Simulation summary

[r2SCAN meta-GGA] rock-salt NaCl in Fm-3m: gap slope with pressure = 154 meV/GPa, calculated gap slope with log volume = -4.25 eV, calculated least direct gap slope with log volume = -4.25 eV, hydrostatic bulk modulus = 27.5 GPa [experiment: bulk modulus 25.2 GPa (halite)]
[r2SCAN meta-GGA] Cs4UO5 in No. 87: r2SCAN gap without the coupling = 2.30 eV
[HSE06 hybrid DFT] Li4RhOsO6 in No. 5: calculated band gap = 2.52 eV
[r2SCAN meta-GGA] ZrCu3Al2 in No. 191: elastic constant (C11) = 237 GPa, elastic constant (C12) = 88.5 GPa, elastic constant (C13) = 71.0 GPa, elastic constant (C33) = 275 GPa, elastic constant (C44) = 85.0 GPa
[r2SCAN meta-GGA] Sc5Ir2Au2 in No. 64: interband ε2 (0.5 eV) = 81, interband ε2 (0.75 eV) = 41, interband ε2 (1 eV) = 38, interband ε2 (1.25 eV) = 30, interband ε2 (1.5 eV) = 26, interband ε2 (2 eV) = 18
[r2SCAN meta-GGA] CaRh2GaGe in No. 107: interband ε2 (3 eV) = 11, interband ε2 (5 eV) = 5.1
[r2SCAN meta-GGA] NiPt6Cu in No. 12: sizes of spin moments (with spin-orbit coupling, Ni) = 1.00 μB, sizes of spin moments (with spin-orbit coupling, Pt) = 0.21 μB, net spin moment (with spin-orbit coupling) = 2.19 μB per formula unit
[r²SCAN shifted to the HSE06 gap] YScO3 in No. 62: refractive index at long wavelengths = 1.99, electronic permittivity = 3.96, refractive index at 589 nm = 2.02, birefringence at long wavelengths = 0.048, birefringence at 589 nm = 0.051, Abbe number = 45